## NiSiGe (space group Pmn21)
PET-OMat-S (machine-learned potential) results
bulk modulus B0: 117 GPa

## La2Pd3 (space group Immm)
r2SCAN results
bulk modulus B0: 90 GPa

## MoIr (space group P4/mmm)
PBEsol results
bulk modulus B0: 343 GPa

## Si5Sn (space group I-4m2)
GFN1-xTB (tight binding) results
bulk modulus B0: 81 GPa

## LiTlC (space group F-43m)
PBEsol results
bulk modulus B0: 82 GPa

## Ga2Al3As4P (space group R3m)
PET-OMat-S (machine-learned potential) results
bulk modulus B0: 67 GPa

## PbZnS2 (space group Pmn21)
rVV10 results
bulk modulus B0: 25 GPa

## Bi2In2S5O (space group P1)
PBEsol results
bulk modulus B0: 60 GPa

## CaPtSi (space group P4/nmm)
PBEsol results
bulk modulus B0: 74 GPa

## Cd4HgS5 (space group I-4m2)
PET-OMat-S (machine-learned potential) results
bulk modulus B0: 53 GPa

## Li4SrAs2 (space group R-3m)
PBEsol results
bulk modulus B0: 39 GPa

## Ag2Hg4B2Se3S5 (space group P1)
PET-MAD-S 1.6 (machine-learned potential) results
bulk modulus B0: 62 GPa

## ZrTi2O (space group Imma)
SevenNet-l3i5 (machine-learned potential) results
remark: doubtful: the cells may differ in a second way, such as a distortion that only some of them made, so their differences needn't come from the stated change
bulk modulus B0: 104 GPa

## Sc2VPO8 (space group I-4m2)
PET-MAD-S 1.6 (machine-learned potential) results
bulk modulus B0: 155 GPa

## Fr2CaH4 (space group I4/mmm)
SOGGA results
bulk modulus B0: 17 GPa

## Au2AgZn (space group P4/mmm)
MACE-MPA-0 (machine-learned potential) results
bulk modulus B0: 104 GPa

## SrAgZnGa (space group R3m)
MACE-MPA-0 (machine-learned potential) results
bulk modulus B0: 39 GPa

## AgFeI4 (space group I-4)
AM05 results
remark: not the ground state
bulk modulus B0: 10 GPa

## SrMg5Pd2 (space group Immm)
PBEsol results
bulk modulus B0: 46 GPa

## VMoSi2C4 (space group P3m1)
PET-OMat-S (machine-learned potential) results
bulk modulus B0: 202 GPa

## BeCuAgSiS4 (space group I-4)
MACE-MPA-0 (machine-learned potential) results
bulk modulus B0: 73 GPa

## LuSc3Ti2Co6 (space group Cm)
MACE-MPA-0 (machine-learned potential) results
bulk modulus B0: 117 GPa

## WRu2Pt (space group P4/mmm)
PBEsol results
bulk modulus B0: 340 GPa

## RbLiCdS2 (space group I-4m2)
PBEsol results
bulk modulus B0: 27 GPa

## Sc4GeSe2S (space group P2/m)
MACE-MPA-0 (machine-learned potential) results
bulk modulus B0: 71 GPa

## Cs4H4TeSSe2 (space group Cm)
r2SCAN results
bulk modulus B0: 9 GPa

## Ta4WMoRu2 (space group Amm2)
PET-OMAD-S (machine-learned potential) results
bulk modulus B0: 243 GPa

## Cd2Zn2S3Se (space group Cmm2)
Stillinger-Weber (force field) results
bulk modulus B0: 69 GPa

## Cd2Zn2SSe3 (space group P3m1)
PBEsol results
bulk modulus B0: 59 GPa

## BeCdHgZnS4 (space group Pm)
r2SCAN results
bulk modulus B0: 71 GPa

## BeZnS2 (space group Pmc21)
PBEsol results
bulk modulus B0: 87 GPa

## Sc2TaPt3 (space group Immm)
PBEsol results
bulk modulus B0: 169 GPa